Computed values

When rhombohedral Nb$_5$V$_2$ (R$\bar{3}$m, #166) is calculated with PBEsol, the density of states within about 0.2 eV of the Fermi level is 1.505 states/eV per atom.

When Nb3Ir2PdZnIn2 (Amm2) is calculated with PBEsol, the density of states within about 0.2 eV of the Fermi level is 0.469 states/eV per atom.

When hexagonal Nb$_5$Ta (P$\bar{6}$2m, #189) (on the lattice of Hf5Ta) is calculated with PBEsol, the density of states within about 0.2 eV of the Fermi level is 1.744 states/eV per atom.

We ran MS1 on hexagonal Mg$_6$CuGa$_2$ (P$\bar{6}$2m, #189) and found that its density of states within about 0.2 eV of the Fermi level is 0.379 states/eV per atom.

When V2ReS4Se2 (P3m1) (on the lattice of Ta2ReS4Se2) is calculated with rVV10, the density of states within about 0.2 eV of the Fermi level is 0.688 states/eV per atom, the spin polarisation near the Fermi level is -29.68 % and the largest spin moment on one atom is 0.803 μB.

We ran PBEsol+SOC on tetragonal Hf$_5$MoIr$_4$ (P4/mmm, #123) and found that its density of states within about 0.2 eV of the Fermi level is 0.621 states/eV per atom.

We ran PBEsol+D3(BJ)+SOC on SrCaAu2Ga2 (P-3m1) (-3% uniaxial strain along [0001], other dimensions held) (remark: doubtful: the k-mesh, or the interpolation on it, may be too coarse) and found that its density of states within about 0.2 eV of the Fermi level is 0.550 states/eV per atom.

When hexagonal hafnium(IV) telluride (P6$_3$mc, #186) is calculated with optB88-vdW, the density of states within about 0.2 eV of the Fermi level is 0.266 states/eV per atom.